First-principles data

With PBEsol, we obtain for ordered Cd0.2Zn0.8Se0.4Te0.6 (space group R3m) (+2% uniaxial strain along [1-100]) a ΔE vs. the undeformed cell of 1.987 meV/atom and a uniaxial tensile stress (negative in compression) of 1.196 GPa.
With HSE06, we obtain for TiZn3Zr4 (space group P4/mmm) (remark: doubtful: it includes the strain energy of another functional's geometry) a heat of formation of -0.17 eV atom⁻¹.
Calculations on Sn2Sb2Te5 (space group Cm) with HSE06 yield a cell volume per atom of 33.8 Å³ per atom.
Calculations on GeO6Ti2 (space group P-31m) with MACE-MPA-0 (machine-learned potential) yield a cell volume per atom of 10.1 Å³ per atom.